Computed values

D023 zirconium trialuminide [I4/mmm] ((001) biaxial strain, ε_∥ = +2%, ε_⊥ = 0) was studied in DFT (PBEsol), where its ⟨d_NN⟩ equals 2.875 Å, its shortest Al nearest-neighbour distance equals 2.874 Å and its maximum first-shell Al–neighbour separation r_max equals 3.042 Å. TiSnTe4 [P2/m] (on the lattice of ZrSnTe4) was studied in rev-vdW-DF2, where its ⟨d_NN⟩ equals 2.827 Å and its average nearest-neighbor distance at the 6-coordinate Ti site equals 2.796 Å.